DFT results

Mo(110)-(2×1)-O (θ = 1/2, 3-fold hollow sites), surface Mo atom (bonded to O and 10 Mo, and to F of the adsorbate; 1.2 Å below the adsorbate-free surface's top heavy atom; one of 2 alike) beside reacted HF (split into F (on Mo) and H (on Mo)), adsorption density 0.89 nm⁻²; r2SCAN on r2SCAN+rVV10 geometries (remark: other products may be lower); ground-state Bader charge of Mo: 0.50 e; Bader charge of Mo with the core hole (hole charge included): 0.06 e; range (max − min) of Mo 3d5/2 shifts over like atoms in the initial-state approximation: 0.10 eV